At the rVV10 level, trigonal Ga₂TeS (space group P-3m1, #164) (shear strain of +2.25% between the [1-100] and [0001] directions) shows a frequency of the lowest Γ-point optical mode (negative values denote imaginary frequencies) of 19.23 cm-1.

According to PBEsol+U, trigonal Ba₂NiPdO₆ (space group P-3m1, #164) (remark: doubtful: the cell and its end members may not have kept one structure) has an alloy formation enthalpy from the P63/mmc parent compounds BaNiO₃ and BaPdO₃ of -1.651 meV atom⁻¹.

According to HSE06+D3, trigonal AsSeCl (space group P3m1, #156) has a lattice constant a of 3.695 angstrom, a c-axis lattice parameter of 6.163 angstrom, a ρ_calc of 4.315 g/cm^3, a mean distance to the closest neighbouring atom of 2.612 angstrom, a shortest bond length from Se to its first coordination sphere of 2.571 angstrom and a longest Se bond length in the first coordination shell of 2.571 angstrom.

At the PET-OMAD-S (machine-learned potential) level, orthorhombic Al₄NP₂As (space group Amm2, #38) shows a Debye temperature derived from elastic moduli of 480.8 K.

At the rev-vdW-DF2 level, MgCdZn2Te4 (space group I-4) (remark: doubtful: it includes the strain energy of another functional's geometry) shows an E_form of -0.52 eV/atom.

At the PET-OMat-S (machine-learned potential) level, tetragonal Mg₂HfRh₄In (space group P4/mmm, #123) shows an isotropic shear modulus μ (Hill approximation) of 69.35 GPa, a Young's modulus (Voigt–Reuss–Hill average) of 179.2 GPa, a C11 of 240.5 GPa, a C12 of 88.51 GPa, a C13 of 103.9 GPa and a C33 of 219.5 GPa.

At the HSE06+BSE level, hexagonal YTlSe₂ (space group P6₃/mmc, #194) shows an index of refraction n at a wavelength of 589 nm accounting for electron-hole attraction of 3.233.

At the r2SCAN meta-GGA level, KAg2AsCl6 (space group R-3) shows a static k value of 20.9.

According to WC, tetragonal cadmium diarsenide (space group I4₁22, #98) has a calculated band gap of 0.18 eV. When it is measured, the band gap is 1.0 eV (298 K).

At the r2SCAN+D3(BJ)-ATM level, rhombohedral antimony (space group R-3m, #166) (+1% (11-20) biaxial strain) shows a calculated band gap of 0.00 eV. Measurements on unstrained Sb (amorphous) find a band gap of 0.1 eV.

At the vdW-DF2 level, orthorhombic In₂BiPO₈ (space group Immm, #71) shows a frequency of the highest optical mode at Γ in the computed cell of 673.6 cm-1.

At the DFT-LDA level, orthorhombic AlInSbBi (space group Pmm2, #25) shows a bulk modulus B0 of 46 GPa.